First-principles data

Formula	Space group	Method	Result
C31H26N2O4S2	P1, No. 1	r2SCAN+rVV10	first-neighbor distance r(C–H) 1.08 Å; first-neighbor distance r(C–O) 1.21 Å; dNN(C–C) 1.35 Å; first-neighbor distance r(C–N) 1.39 Å; first-neighbor distance r(C–S) 1.74 Å
Cr3FeHf2	C2/m, No. 12	r2SCAN	dNN(Cr–Cr) 2.47 Å; first-neighbor distance r(Cr–Fe) 2.48 Å; first-neighbor distance r(Hf–Fe) 2.87 Å
CaIrInSn	Amm2	r2SCAN	first-neighbor distance r(Ir–Sn) 2.71 Å; first-neighbor distance r(Ir–In) 2.77 Å; first-neighbor distance r(Ca–Ir) 2.97 Å
Ca7Fe2Mn6O24Sr	Amm2, No. 38	r2SCAN+U	first-neighbor distance r(Mn–O) 1.88 Å; first-neighbor distance r(Fe–O) 1.90 Å; first-neighbor distance r(Ca–O) 2.30 Å; first-neighbor distance r(Sr–O) 2.39 Å